Calculated properties

## Zr7NbPd2 in Amm2
r2SCAN results
remark: doubtful: the cell and its end members may not have kept one structure
mixing enthalpy with respect to Fmmm Nb₄Pd and Fmmm Zr₄Pd: 16.22 meV per atom

## RbKCaPbO₄ in P2/m
r2SCAN results
static relative permittivity: 14.4

## LaRu₂GeAs in I4mm
HISS results
cell volume per atom: 18.3 A^3/atom

## In₂AlP₂As in I4̄m2, pressure: 1 GPa
SG4 results
cell volume per atom: 24.0 A^3/atom

## Be₂Hg₄TeSe₅ in Cm
HSE06 results
enthalpy of formation: -0.46 eV atom⁻¹

## Y2ZnGeO6 in R3
HSE06+BSE results
RI at 589 nm (incl. excitons): 2.038

## Ga₂AlPN₂ in P3m1
HSE06 results
near-Fermi-level density of states (DOS, window half-width ≈ 0.2 eV): 0.036 states/eV per atom

## ZnMoN2 in P63/mmc
PBEsol results
cell volume per atom: 9.6 A^3/atom

## Sc₄AgAl₃ in Pmmm
TPSS results
cell volume per atom: 19.3 A^3/atom

## In2GaAl2Sb5 in I-4m2
PBEsol results
computed minimum direct band gap: 0.280 eV

## W₂B (ditungsten boride) in I4/mcm
LAK results
near-Fermi-level density of states (DOS, window half-width ≈ 0.4 eV): 0.469 states/eV per atom

## TiTaZn₂ in P4/mmm
r2SCAN results
enthalpy of formation: -0.15 eV atom⁻¹

## Cd₂SiGeP₄ in I4̄
PBEsol results
directional harmonic mean hole mass ⟨1/mh*⟩⁻¹: 0.234 m_e
G_VRH: 38.57 GPa
modulus of elasticity (Hill average): 99.33 GPa
frequency of the highest optical mode at Γ in the computed cell: 459.2 1/cm
mixing enthalpy with respect to I4̄2d CdGeP₂ and I4̄2d CdSiP₂: -0.036 meV per atom
Poisson's ratio νH in the Hill approximation: 0.288

## Ti₂MoPd in P4/mmm
EAM (force field) results
lowest optical-branch frequency at the BZ center (negative for an imaginary mode): 136.2 1/cm

## Ir3Li in P4/mmm
SevenNet-l3i5 (machine-learned potential) results
G_VRH: 76.71 GPa
modulus of elasticity (Hill average): 209.2 GPa
single-crystal elastic constant C11: 458.3 GPa
single-crystal elastic constant C12: 139.8 GPa
single-crystal elastic constant C13: 216.8 GPa
single-crystal elastic constant C33: 277.8 GPa

## BaCaHg₂Al₂ in P3̄m1
PBEsol results
remark: without LO-TO splitting
top zone-centre optical mode: 256 1/cm

## Ru3PtCu2Al6 in I4mm
HISS results
near-Fermi-level density of states (DOS, window half-width ≈ 0.4 eV): 0.195 states/eV per atom

## B₂PAs in I4̄2d, -3% axial strain in the [110] direction
r²SCAN+D3(BJ) results
remark: without LO-TO splitting
top zone-centre optical mode: 825 1/cm

## CsRbCaCl₂Br₂ in I4mm
r2SCAN results
enthalpy of formation: -2.41 eV atom⁻¹

## MnVCo₆Ga₄ in C2/m
GAM results
remark: doubtful
near-Fermi-level density of states (DOS, window half-width ≈ 0.4 eV): 0.746 states/eV per atom
spin polarisation near the Fermi level: -5.44 %
largest on-site spin moment: 3.450 μB

## Ni₃AgN in Pm3̄m, biaxially strained by -1.5% in the (001) plane
TM results
net magnetization: 0.13 μB per atom

## Ag₂CuAsS₄ in I4̄2m
PBEsol results
G_VRH: 21.23 GPa
modulus of elasticity (Hill average): 57.95 GPa
single-crystal elastic constant C11: 83.90 GPa
single-crystal elastic constant C12: 58.62 GPa
single-crystal elastic constant C13: 65.70 GPa
single-crystal elastic constant C33: 103.0 GPa

## Y₆MoO₁₂ in R3̄, +1.5% axial strain in the [112̄0] direction
HLE17 results
computed minimum direct band gap: 2.340 eV

## KInO2 in R-3m, on the lattice of KLuO2
SevenNet-l3i5 (machine-learned potential) results
lowest optical-branch frequency at the BZ center (negative for an imaginary mode): 97.46 1/cm